Calculated properties

r2SCAN gives orthorhombic Ni3CaBaGe2 [Pmma] an E_form of -0.45 eV per atom. r2SCAN predicts that Zr5BN4 [I4/m] (remark: metallic, and in good metals electrons carry most of the heat) has a Pugh's ratio B/G of 1.46, a P-wave velocity V_P of 8.13 km/s, a sound velocity v_T (shear mode) of 4.87 km/s, a mean sound speed of 5.39 km/s, a Debye temperature θ_D of 690 K and a glass limit of κ_lat of 1.8 W/(m K). r2SCAN gives tetragonal Sn3Pt4LaBa2 [P-4m2] an imaginary part of the dielectric constant due to interband transitions at 0.5 eV of 55, an imaginary part of the dielectric constant due to interband transitions at 0.75 eV of 35, an imaginary part of the dielectric constant due to interband transitions at 1 eV of 20, an imaginary part of the dielectric constant due to interband transitions at 1.25 eV of 20, an imaginary part of the dielectric constant due to interband transitions at 1.5 eV of 26 and an imaginary part of the dielectric constant due to interband transitions at 2 eV of 10. r2SCAN gives tetragonal In3AgSr [I4mm] a DOS at E_F of 0.38 per eV per atom.